Calculated properties

Within MACE-MPA-0 (machine-learned potential), neutral V_Ni (11-fold site) in cobalt nickel phosphide (Co₃Ni₃P₄) (space group Pmm2, No. 25) (30-atom supercell, referenced to the pure elements) is found to have an E_form of 0.84 eV.